Q: What does r²SCAN give for perovskite-type CeRh3B?
A: The largest atomic moment is 0.30 μB, the magnetisation is 0.03 T, the size of the spin polarisation at Fermi level is 87 % and the lead of parallel spins over the best other order is 3 meV per magnetic atom.

Q: What does r2SCAN+rVV10 give for Fe2B2O5 in P-1?
A: The formation energy is -2.02 eV per atom.

Task: estimate the r²SCAN result for the lanthanum iridium boride La2Ir5B2 in R-3m.
Answer: computed band gap 0.00 eV

Q: What does HSE06 give for YNbN2I2 in C2/m?
A: The computed least direct gap is 2.72 eV.

Q: What does r2SCAN+U give for the manganese fluoride Mn2F5 in C2221?
A: The volume is 12.3 Å³ per atom.

Q: What does PBEsol give for the Sm-In-Sn compound SmInSn2 in P4/mmm?
A: The density is 8.31 g/cm³ and the states at Fermi level is 0.44 per eV per atom.

Task: estimate the G₀W₀@r2SCAN (with r2SCAN's spin-orbit coupling added) result for the strontium mercury hafnium oxide SrHgHf2O6 in R32.
Answer: computed least direct gap by G0W0 with spin-orbit coupling 3.41 eV and computed excess of the least direct gap over the band gap by G0W0 with spin-orbit coupling 0.00 eV

Task: estimate the r²SCAN result for the Ti-Co-Ir-Pd compound TiCoIrPd in Pmmm.
Answer: computed band gap 0.00 eV